Calculated properties

Task: estimate the B2GP-PLYP-D3(BJ)//ωB97X-D3(BJ) result for the gas-phase dissociative ionization e⁻ + SiCl3(OiPr) → SiCl3 + OiPr⁺ (rearranged) + 2 e⁻ (remark: not checked against measurements).
Answer: 0 K thermochemical limit for the reaction 10.73 eV